Calculated properties

## GaBP2 (space group P3m1), (11-20) surface, 7.0 Å film
r²SCAN results
surface formation energy: 0.51 J/m²

## hexagonal SnInY4C2 (space group P-6m2, hexagonal), (11-20) surface, thickness t = 8.9 Å
GGA-PBEsol results
surface formation energy: 1.21 J/m²

## HgZn4S3Te2 (space group Cm), neutral Te interstitial, 30-atom cell, from the pure elements
HSE results
remark: doubtful: it includes the strain energy of another functional's geometry
E_f: 3.14 eV

## monoclinic ordered Hg0.375Zn0.625Te (space group Cm, monoclinic), neutral missing tellurium atom (site 3 of 6), relative to the pure elements, supercell of 32 atoms
HSE results
remark: doubtful: it includes the strain energy of another functional's geometry
E_f: 3.33 eV

## trigonal Zn6CdMgO8 (space group P3m1, trigonal), neutral missing zinc atom (site 2 of 2), relative to the pure elements, supercell of 32 atoms
HSE results
remark: doubtful: it includes the strain energy of another functional's geometry
E_f: 6.77 eV

## monoclinic AuTlI6 (space group C2/m, monoclinic), (110) surface, thickness t = 12.9 Å
r²SCAN+SOC results
remark: doubtful: it includes the strain energy of another functional's geometry
surface formation energy: 0.07 J/m²

## Ba2CaMnO6 (space group Fm-3m), Ru substituting for Mn, 1 in 4
optB88-vdW results
mean density of states in a window of roughly ±0.4 eV centred on E_F: 0.546 states/eV per atom
degree of spin polarisation around E_F: 53.26 %
net spin magnetisation per cell: 4.981 μ_B
maximum local spin moment: 1.399 μ_B

## monoclinic ordered InAs0.6Sb0.4 (space group C2/m, monoclinic), neutral hydrogen interstitial, cell size N_atoms = 30
GGA-PBEsol results
mean density of states in a window of roughly ±0.4 eV centred on E_F: 0.481 states/eV per atom

## tetragonal GaAu2MgBa (space group I-4m2, tetragonal), indium incorporated on the gold sublattice, 1 of 10 replaced
GGA-PBEsol results
mean density of states in a window of roughly ±0.4 eV centred on E_F: 0.544 states/eV per atom

## trigonal CoFe5Mn2 (space group P3m1, trigonal), (11-20) surface, thickness t = 6.1 Å
GGA-PBEsol results
remark: doubtful
surface formation energy: 3.44 J/m²

## NiBiF5 (space group C2/c), O substituting for F (site 1 of 3), 1 in 20
HSE results
remark: not the ground state
substitution energy E_sub: 3.19 eV

## monoclinic CdCaI4 (space group C2/m, monoclinic), 2D form, N = 2 layers
HSE06+D3 results
EA: 3.74 eV

## monoclinic CoSi (space group P21/c, monoclinic), manganese incorporated on the cobalt sublattice, 1 of 16 replaced
GGA-PBEsol results
mean density of states in a window of roughly ±0.4 eV centred on E_F: 0.428 states/eV per atom
degree of spin polarisation around E_F: -5.40 %
net spin magnetisation per cell: 0.598 μ_B
maximum local spin moment: 0.273 μ_B

## Rh4Sn3As (space group Pm), Pt substituting for Rh (next to 1 As, 2 Rh and 5 Sn), 1 in 16
GGA-PBEsol results
substitution energy E_sub: -0.22 eV

## beta-Cr2N (space group P-31m)
GGA-PBEsol results
ΔE_f: -0.54 eV atom⁻¹
experiment: formation enthalpy -25.2 kcal/mol, or -0.364 eV/atom (hexagonal)

## monoclinic Sc6GeTe5 (space group C2/m, monoclinic)
HISS results
cell volume per atom: 24.6 Å^3/atom

## orthorhombic SnW3V2 (space group Cmmm, orthorhombic)
PET-MAD-S 1.6 (machine-learned potential) results
incompressibility: 215 GPa

## trigonal AsSeCl (space group P3m1, trigonal), 2D form, N = 3 layers
DFT-LDA results
remark: doubtful
work function Φ: 4.23 eV

## monoclinic SrGeV2O8 (space group C2/m, monoclinic), (100) surface, thickness t = 12.6 Å
HSE results
ionisation energy: 7.33 eV

## orthorhombic Rh2HgPdO6 (space group Cmmm, orthorhombic), fluorine incorporated on the oxygen sublattice (2-fold site), 1 of 18 replaced
SevenNet-l3i5 (machine-learned potential) results
substitution energy E_sub: -1.15 eV

## trigonal Al2Au2MgBa (space group P-3m1, trigonal)
GGA-PBEsol results
cell volume per atom: 22.6 Å^3/atom

## monoclinic RuSeTe (space group P21/c, monoclinic)
HSE results
shortest nearest-neighbor distance: 2.498 Å

## kieserite-type H2CoSO5, nitrogen incorporated on the oxygen sublattice (next to 1 H and 1 S), x_N = 10%
GGA-PBEsol results
net spin magnetisation per cell: 7 μ_B
maximum local spin moment: 2.646 μ_B

## Zr2PdAl (space group P4/mmm)
GGA-PBEsol results
wavenumber of the lowest-lying optical phonon at the Brillouin zone centre (negative if imaginary): 107.9 cm⁻¹

## trigonal Zn3CdS3Se (space group P3m1, trigonal), neutral cadmium-on-zinc antisite defect (next to 1 S and 3 Se), relative to the pure elements, supercell of 32 atoms
r²SCAN results
E_f: 0.56 eV

## monoclinic As4O2Se3S (space group Cm, monoclinic)
rev-vdW-DF2 results
cell volume per atom: 20.4 Å^3/atom

## Cs3MnO3 (space group P1), Ba substituting for Cs (5-fold site), 1 in 12
r²SCAN results
substitution energy E_sub: -0.72 eV

## Fe5Co2Rh (space group I4/mmm)
GGA-PBEsol results
cell volume per atom: 11.6 Å^3/atom

## tetragonal Nb2Hf2CN3 (space group P4/mmm, tetragonal), neutral missing nitrogen atom (next to 4 Hf and 2 Nb), cell size N_atoms = 32
HSE03 results
mean density of states in a window of roughly ±0.4 eV centred on E_F: 0.334 states/eV per atom

## A15 Ta3Au (space group Pm-3n), Fe substituting for Au, 1 in 8
GGA-PBEsol results
mean density of states in a window of roughly ±0.4 eV centred on E_F: 1.059 states/eV per atom

## monoclinic VCsSe2 (space group C2/c, monoclinic)
GGA-PBEsol results
net spin moment: 0.10 μ_B/atom

## cubic RaTe (space group Fm-3m, cubic), (110) surface, thickness t = 12.6 Å
SCAN+rVV10 results
surface formation energy: 0.61 J/m²